{"formula": "α-quartz SiO2", "sg": "P3221, No. 154", "case": "F_O, defect charge +1, C1 point symmetry", "xc": "HSE06 at r2SCAN's lattice", "interatomic distance d_F–Si from the defect F, averaged over 2 adjacent Si atoms [angstrom]": 1.749}
{"formula": "F/α-Al2O3(0001) (single adatom, clean surface)", "xc": "r2SCAN+rVV10", "shortest distance to an O atom at the transition state of the lowest-barrier hop [angstrom]": 2.05, "transition-state height above the clean surface's topmost atom, for the lowest-barrier hop [angstrom]": 1.69, "Bader charge at the saddle point for the most favorable hop [e]": -0.43, "adatom spin moment magnitude (Hirshfeld) at the lowest-barrier hopping saddle point [μB]": 0.56}
{"formula": "Lu-Pd compound Lu3Pd4", "sg": "R-3, No. 148", "case": "r2SCAN-relaxed structure", "xc": "LAK + Boltzmann transport with a constant mean free path", "remark": "not checked against measurements", "orbital contribution to the transverse MR ratio (3-axis avg., B·λ = 100 T·nm) [%]": 2.5, "orbital contribution to the transverse MR ratio (3-axis avg., B·λ = 1000 T·nm) [%]": 54, "orbital Δρ/ρ (B ∥ I, three-axis average, Bℓ = 100 T nm) [%]": 1.2, "orbital Δρ/ρ (B ∥ I, three-axis average, Bℓ = 1000 T nm) [%]": 25}
{"formula": "amorphous In-Zn-O with In:Zn = 5:1", "case": "In atom (bonded to 6 O at 2.04 to 2.42 Å), pristine, quenched model 1", "xc": "HSE06 on r2SCAN geometries", "remark": "such values missed their lab check, which had only other elements; a learned potential made the glass", "¹¹⁵In quadrupole coupling C_Q (eQV_zz/h) [MHz]": 265}
{"formula": "CH3C(CH2)CH2* → TMM* + H* on the Ru(10-11) surface", "case": "tmm: trimethylenemethane", "xc": "RPBE//rev-vdW-DF2", "energy barrier for the surface reaction from the adsorbed initial state [eV]": 0.56}
{"formula": "Si–O bond-breaking step in the wet etching of SiO2 (modeled by the Si(OSiH3)(OH)2-OSiH3 cluster) by aqueous HF with HCl", "case": "associative mechanism, not the lowest pathway located, 3 additional explicit waters, preformed etchant complex at 1 mol/L", "xc": "PBE0-D3(BJ)/SMD//B3LYP-D4", "remark": "this method missed its lab check", "Gibbs free energy barrier at 25 °C (largest rise from the reactants or any preceding minimum) [kJ/mol]": 67.6}
{"formula": "Pca21-phase ZrO2 with silicon on 6.25% of its cation sites and charge-uncompensated vacancies on 1.56% of its O sites", "case": "fully relaxed Zr30Si2O63 supercell, one special quasi-random structure", "xc": "r2SCAN", "remark": "not checked against measurements", "calculated VBM–CBM gap (counting any defect levels) [eV]": 1.45}
{"formula": "bare Co(0001)", "case": "Si atom (in C3H9Si; bonded to 3 C, and to 3 Co of the surface) of reacted SiHMe3 (split into C3H9Si (on Co) and H (on Co)), coverage 1.19 per nm²", "xc": "r2SCAN ΔSCF on r2SCAN+rVV10 geometries", "remark": "its lab check passed, but had no case like this; other products may be lower", "Si 2p3/2 XPS peak position on a Fermi-referenced binding-energy scale calibrated with one measured line [eV]": 99.37}
{"formula": "graphite(0001)", "case": "one impact of a neutral 14 eV Ar atom, incident at 60° from the normal, on a line that passes 1.79 Å from C at the top and 1.37 Å from C at the top, slab at 0 K", "xc": "RPBE molecular dynamics", "remark": "not checked against measurements; the slab relaxed to another structure in this functional; one trajectory, not a mean", "number of unhealed bond breaks in the slab": 0.00}
{"formula": "amorphous In-Ga-O with In:Ga = 1:2", "case": "Ga atom (neighbours O at 1.84, 1.93, 1.94, 1.97 and 1.99 Å; nearest metal Ga at 3.02 Å; 2.48 Å from the defect) at interstitial H (charge +1; as a hydroxyl; nearest metals Ga at 2.5 Å, Ga at 2.5 Å, Ga at 2.7 Å, Ga at 3.3 Å and Ga at 3.5 Å)", "xc": "r2SCAN", "remark": "such values missed their lab check; a learned potential made the glass; the sign means little, as η is near 1", "C_Q(⁷¹Ga) [MHz]": -11.2, "quadrupolar asymmetry parameter η_Q": 0.94}
{"formula": "WCoP (tungsten cobalt phosphide)", "sg": "Pnma, No. 62", "case": "geometry optimized at the r²SCAN level, axis convention b < a < c", "xc": "LAK", "areal ballistic conductance for transport normal to the (111) plane [×10¹⁵ S/m²]": 0.370}
{"formula": "a-InGaZnO4 model prepared by cooling at 270 K/ps", "case": "Zn atom (bonded to 4 O; 3.84 Å from the defect) at interstitial H (charge -1; as H on metal; nearest metals Zn at 1.7 Å, In at 2.0 Å, Zn at 2.1 Å, Ga at 2.7 Å and Ga at 3.4 Å)", "xc": "HSE06 on r2SCAN geometries", "remark": "such values missed their lab check; a learned potential made the glass; usually not the lowest form at this charge", "QCC C_Q for Zn-67 [MHz]": 26.7}
{"formula": "the reaction H2* + F* → HF* + H* on Si-terminated tetragonal MoSi2(112)", "xc": "rev-vdW-DF2", "remark": "this method missed its lab check", "activation energy E_a (reference: reactants adsorbed separately) [eV]": 1.67}
{"formula": "tetragonal PbZr0.5Ti0.5O3(001) thin film (space group P4mm) with platinum (001) top and bottom electrodes shorted together", "case": "17 cation planes thick, ending in (Zr,Ti)O2, ordered alloy, fcc Pt strained to fit the film, abrupt single-domain model, planes counted from the interface that the polarization points away from", "xc": "r2SCAN+rVV10", "remark": "not checked against measurements", "layer-resolved out-of-plane cation–anion polar shift (cation layer 13) [angstrom]": 0.35, "layer-resolved out-of-plane cation–anion polar shift (cation layer 14) [angstrom]": 0.46, "layer-resolved out-of-plane cation–anion polar shift (cation layer 15) [angstrom]": 0.35, "layer-resolved out-of-plane cation–anion polar shift (cation layer 16) [angstrom]": 0.41, "layer-resolved out-of-plane cation–anion polar shift (cation layer 17) [angstrom]": 0.44}
{"formula": "tetragonal PbTiO3", "sg": "P4mm", "case": "W on Pb's site", "xc": "DD-RSH-CAM", "remark": "this charge state isn't settled", "shortest W–O bond length, q = +4 [angstrom]": 1.92, "off-center distance of the W dopant, charge state +4 [angstrom]": 0.49, "shortest W–O bond length, q = +3 [angstrom]": 2.04, "off-center distance of the W dopant, charge state +3 [angstrom]": 0.24, "shortest W–O bond length, q = +2 [angstrom]": 1.96, "off-center distance of the W dopant, charge state +2 [angstrom]": 0.54}
{"formula": "3C-SiC", "sg": "F-43m", "case": "Nb on Si's site, in its lowest form at each charge", "xc": "HSE06", "remark": "not checked against measurements", "elastic dipole P at charge +1, Fermi level at the valence band maximum, with P_ij = P δ_ij (positive for expansion of the host) [eV]": 10.3}
{"formula": "amorphous In-Ga-Zn oxide (In:Ga:Zn = 1:1:2)", "case": "Ga atom (bonded to 4 O at 1.82 to 1.84 Å), defect-free, quenched sample 5", "xc": "r2SCAN with semicore states", "remark": "such values missed their lab check; a learned potential made the glass", "C_Q(⁷¹Ga) [MHz]": -8.2}
{"formula": "Co adatom on Si-terminated fluorite CoSi2(111)", "case": "unreconstructed surface, lowest-energy termination", "xc": "RPBE", "remark": "the same calculation in r2SCAN missed its lab check on pure metals' adatoms; a lower form of the defect may exist; this ideal face wouldn't be stable in equilibrium", "barrier height for migration [eV]": 1.41, "effective diffusion barrier, formation energy plus migration barrier, stoichiometric crystal at 300 °C [eV]": 2.16}
{"formula": "W(110) (clean) vs. a-SiO2 (4.1 OH nm⁻²)", "case": "initial uptake of HfCl4 after the inhibitor pentanenitrile (100 Pa; a layer with a one-molecule gap in each cell wherever it stays), under 10 Pa of precursor", "xc": "transition-state theory on rev-vdW-DF2//r2SCAN+rVV10 (no better than guessing on published processes)", "remark": "this method missed its lab check on sticking probabilities; first steps on ideal surfaces, not a film's selectivity; one patch of a glass that a learned potential made; the slab has a lower form; this approach missed its lab check on selectivity; uptake on W(110) may be too high", "log10[uptake rate on W(110) / uptake rate on SiO2] at 150 °C": 0.1, "log10[uptake rate on W(110) / uptake rate on SiO2] at 250 °C": 0.4}
{"formula": "monoclinic HfO2", "case": "Au_Hf", "xc": "r2SCAN with HSE06 band edges", "maximum stable charge state, q_max [e]": 1, "q_min (lowest stable charge state) [e]": -3}
{"formula": "elementary step MoOI3* → MoOI2* + I* on O-covered Mo(110) with 8.0 preadsorbed O atoms per nm²", "case": "surface cell area 1.12 nm²", "xc": "optB88-vdW//rev-vdW-DF2", "remark": "the same calculation in rev-vdW-DF2 missed its lab check on clean surfaces' barriers; the barrier may be too high, as the path starts above the reactants' lowest state; the saddle has no imaginary mode on a rigid slab; the layer rearranges into a higher form than its reference, and a lower one may exist", "change in apparent activation energy relative to the clean surface, both measured from the gas phase [eV]": 2.78}
{"formula": "glassy Ga2O3", "case": "O atom (bonded to 3 Ga; 3.90 Å from the defect) at interstitial H (charge -1; as a hydroxyl; nearest metals Ga at 2.4 Å, Ga at 2.4 Å, Ga at 2.8 Å, Ga at 3.2 Å and Ga at 3.4 Å)", "xc": "HSE06 on r2SCAN geometries", "remark": "such values missed their lab check; a learned potential made the glass; metals trap two of the electrons, and in HSE06 such forms are almost never as stable as charge +1; includes a lasting rearrangement of the glass", "¹⁷O quadrupolar coupling constant C_Q [MHz]": 5.16}
{"formula": "gas-phase reaction SiCl4 → SiCl3 + Cl", "xc": "a collision-limit estimate on ωB97M(2)//PBE0-D3(BJ) with Lindemann falloff", "remark": "not checked against measurements", "log k upper limit (base 10, k in s⁻¹) at 300 °C and 100 Pa N2": -24.9}
{"formula": "OH-terminated m-ZrO2(-111) (4.5 bridging OH nm⁻²)", "case": "O atom (in C9H17N2O3Zr; bonded to 2 O) of the adsorbed product of the step O-Zr(C5H5)(NMe2)2* + O3 → O-Zr(NMe2)2(C5H5O3)* (earlier: ZrCp(NMe2)3 binds at O-H and loses NMe2 as HNMe2), adsorption density 0.75 nm⁻²", "xc": "r2SCAN ΔSCF on r2SCAN+rVV10 geometries", "remark": "not checked against measurements; the product may have lower forms", "initial-state part of the O 1s shift (relative to O bonded to 2 O in gaseous O3) [eV]": -5.52}
{"formula": "Pca21-phase Hf0.5Zr0.5O2 with silicon on 3.12% of its cation sites and charge-uncompensated vacancies on 1.56% of its O sites", "case": "zero stress, single Zr16Hf15SiO63 SQS, homogeneous polarization switching via Pbcm, O ions crossing the cation planes", "xc": "r2SCAN+rVV10", "transition-state volume per cation [Å3]": 32.80, "calculated VBM–CBM gap (at the transition state) [eV]": 3.10}
{"formula": "C on Se's site beside a vacancy of Se in the same plane in free-standing monolayer 2H-WSe2", "xc": "rev-vdW-DF2", "lowest-energy charge state for a mid-gap Fermi level [e]": 0.00}
{"formula": "the reaction Mo(NH2)F6* → Mo(NH2)F5* + F* on Mo/N-terminated β-Mo2N(001)", "xc": "harmonic transition-state theory on RPBE//rev-vdW-DF2", "remark": "the program warned about an electronic state", "log₁₀ of the forward rate constant k_f (s⁻¹) at 200 °C": 13.0, "log₁₀ of the forward rate constant k_f (s⁻¹) at 300 °C": 13.1, "log₁₀ of the forward rate constant k_f (s⁻¹) at 400 °C": 13.1, "log10 of the site-normalized backward rate constant in s⁻¹ at unit coverages, 300 °C": 4.2}
{"formula": "hydrogenated amorphous SiC with 42 atomic percent hydrogen (simulated as Si40C44H60)", "case": "reaction Si-H + H2 → Si-H + H2 of one molecule with one Si-H bond, cleavage of one typical 1.5 Å bond between the attacked Si (bonded to 1 H, 3 C) and H (bonded to 1 Si)", "xc": "r2SCAN+rVV10", "remark": "the glass is a bond-switching model; an exchange, so it measures only a rearrangement of the glass", "reaction zero-point correction ΔZPE (vs. free gas and empty glass, by-product outgassed) [eV]": 0.00}
{"formula": "interstitial H near the interface of pseudomorphic Si0.75Ge0.25 on Si(001)", "case": "4.1 Å into the Si0.75Ge0.25 from interface 1, bonded to 1 Ge + 1 Si at charge +1, bonded to 1 Si at charge -1", "xc": "TASK", "remark": "one site in one model; shallow levels aren't counted", "most stable defect charge state with the Fermi energy at the valence-band maximum of Si0.75Ge0.25 [e]": 1, "stable defect charge state at E_F = E_C of Si0.75Ge0.25 [e]": -1}
{"formula": "amorphous In-Zn oxide (In:Zn = 1:3)", "case": "O atom (bonded to 4 Zn; 3.34 Å from the defect) (the lower in coupling of 2 such) at an O vacancy (charge 0; the missing O was bonded to 1 In and 3 Zn; nearest metals Zn at 1.7 Å, Zn at 1.8 Å, In at 2.0 Å, Zn at 2.4 Å and In at 3.3 Å)", "xc": "LAK on r2SCAN geometries", "remark": "such values missed their lab check; a learned potential made the glass; the sign means little, as η is near 1", "¹⁷O quadrupolar coupling constant C_Q [MHz]": 1.16}
{"formula": "γ-CuTi", "xc": "RPBE + Boltzmann transport", "remark": "the same calculation in r2SCAN missed its lab check", "electron-phonon resistivity at 673 K along [100] [μΩ·cm]": 41.3, "electron-phonon resistivity at 673 K along [001] [μΩ·cm]": 58.9, "ρ_ph,avg at 673 K (average over directions) [μΩ·cm]": 45.9}
{"formula": "P incorporated in place of trivalent Si (bonded to three C) near the interface between SiO2 and basal-plane 4H-SiC", "case": "at a depth of 0.8 Å in 4H-SiC, measured from interface 1 between its Si face (0001) and SiO2", "xc": "r2SCAN", "remark": "one site in one model; not checked against measurements", "passivation reaction energy (negative if exothermic) exchanging atoms with black P and Si (Fermi level at mid-gap of 4H-SiC) [eV]": -0.13}